First-principles data

β-ZrF4 (-111) facet, reaction Zr* + 4 F* + 3 HCl(g) → Zr vacancy + ZrFCl3(g) + 3 HF(g) at a top Zr atom (originally bonded to 6 F), 1.80 nm² cell by HSE06-D3(BJ)//r²SCAN+rVV10 (remark: r2SCAN+rVV10 missed its lab check on which materials etch) -> ΔE_overall per atom removed 2.85 eV
the reaction CH3C(CH2)N* → CH2C(CH2)N* + H* on Al-terminated θ-CuAl2(001) by rev-vdW-DF2 (remark: not checked against measurements; the surface itself rearranges) -> energy of reaction with all species adsorbed separately -0.14 eV
clean W(110) surface, reaction HfCl4 → HfCl3* + Cl* at a full inhibitor layer of butylamine (bound by BuNH2 → C4H10N* + ½ H2; 6.1 per nm²), 1.48 nm² cell by rev-vdW-DF2//r²SCAN+rVV10 (remark: not checked against measurements; a higher saddle may lie on the way; from a constrained structure, not a true saddle; the top may be a constrained point on the way into the layer) -> apparent activation energy relative to the separated reactants 3.13 eV, inhibitor-induced shift in transition-state energy (inhibited minus uninhibited surface, each at its best site) 5.75 eV
elementary step SiCl3CH3* → SiCl2CH3* + Cl* on Si-terminated MoSi2(10-11) (hexagonal phase) by RPBE//rev-vdW-DF2 (remark: not checked against measurements) -> energy of reaction with all species adsorbed separately -0.28 eV
Ni31Si12 (P321) by RPBE//rev-vdW-DF2 (remark: not checked against measurements) -> free energy of formation at 200 °C from harmonic phonons -0.473 eV atom⁻¹, free energy of formation at 300 °C from harmonic phonons -0.476 eV atom⁻¹, free energy of formation at 400 °C from harmonic phonons -0.478 eV atom⁻¹
NH3 adsorbed on N-terminated ε-TaN(10-11) by rev-vdW-DF2 -> vibrational zero-point energy change accompanying adsorption 0.11 eV, net Bader charge of the adsorbate 0.08 e, work function shift on adsorption at 1 adsorbate per 1.12 nm² -0.80 eV, highest harmonic wavenumber of the adsorbate 3448 cm^-1
gaseous GaMe2(OtBu), name: (tert-butoxo)dimethylgallium by binary-encounter-Bethe (BEB) theory on Hartree-Fock orbitals with an ωB97M-V threshold (remark: not checked against measurements) -> total electron-impact ionization cross section Q_ion(70 eV) 20.5 Å², total electron-impact ionization cross section Q_ion(100 eV) 20.3 Å², total electron-impact ionization cross section Q_ion(200 eV) 16.4 Å², total electron-impact ionization cross section Q_ion(500 eV) 9.89 Å², total electron-impact ionization cross section Q_ion(1000 eV) 6.10 Å²
gas-phase reaction AlMe2Cl(PMe3) → AlMe2Cl + PMe3 by a collision-limit estimate on ωB97M(2)//PBE0-D3(BJ) (remark: not checked against measurements) -> maximum possible log10 k∞ at 200 °C, k∞ in s⁻¹ 7.2, maximum possible log10 k∞ at 300 °C, k∞ in s⁻¹ 9.1, maximum possible log10 k∞ at 400 °C, k∞ in s⁻¹ 10.5
Nb7B6C3 (Cmmm), r2SCAN structure, axes a < c < b by HSE06 hybrid DFT -> ⟨vF⟩ 6.10 ×10⁵ m/s
the gas-phase dissociative electron attachment e⁻ + AlBr3 → AlBr2⁻ + Br by PBE0-D3(BJ)//ωB97X-D3(BJ) (remark: not checked against measurements) -> thermodynamic energy threshold E_thr at 0 K 1.71 eV
rutile SnO2, substitutional Al on the Sn site (Al_Sn), charge -1, no free-carrier scattering, 1e20 defects/cm³ by r²SCAN + T-matrix and Boltzmann transport (remark: this method missed its lab check on dopants that give free carriers; the defect's scattering is probably a little low) -> in-plane (⊥ c) lattice thermal conductivity at room temperature 34.1 W m⁻¹ K⁻¹, κph(300 K) along c 47.8 W m⁻¹ K⁻¹
pristine NiAl(110), Al atom (bonded to C and 2 Cl, and to Ni of the surface) of intact adsorbed AlMeCl2, coverage 1.08 per nm² by PBEsol ΔSCF on r²SCAN+rVV10 geometries (remark: its lab check passed, but had no case like this; its calibration, in a metal, may not carry over) -> Al 2p3/2 core-electron binding energy (CEBE) from EF on a scale anchored to one measured line 73.25 eV
interstitial O in a stack of amorphous ZrO2 between TiN(001) electrodes, 2.0 Å from the electrode's outer plane at interface 2, 8.6×10¹³ per cm² by r2SCAN meta-GGA (remark: one site in one model; the defect moves or rebonds away from this site) -> number of electrons the electrode gains from the defect, from Bader analysis -0.21, length of the shortest bond formed by the O atom, with Ti 2.04 Å, oxygen Bader charge -1.33 e
In-Ga-Zn oxide (amorphous, 1:1:4 metal atomic ratio), Zn atom (bonded to 4 O at 1.89 to 2.04 Å), defect-free, quenched sample 3 by r²SCAN with semicore states (remark: such values missed their lab check; a learned potential made the glass) -> ⁶⁷Zn quadrupole coupling constant (C_Q) -26.1 MHz
reaction Rh(EtCp)(cod)(g) + 15/2 N2H4(g) → Rh(s) + 15 HCN(g) + 18 H2(g), cod: 1,5-cyclooctadiene by r²SCAN+rVV10//rev-vdW-DF2 (remark: this method missed its lab check, putting depositions too far uphill) -> ZPE-uncorrected reaction energy (electronic energies only) 21.56 eV, ΔrG at 200 °C, pi = 1 bar for every gas -0.04 eV, ΔrG at 300 °C, pi = 1 bar for every gas -3.51 eV, ΔrG at 400 °C, pi = 1 bar for every gas -7.03 eV
Σ3 asymmetric tilt grain boundary joining (55-1) and (117) planes about a [1-10] tilt axis in CsCl-type IrAl by RPBE (remark: not checked against measurements; a lower structure may exist) -> work of separation, W_sep 3.12 J/m^2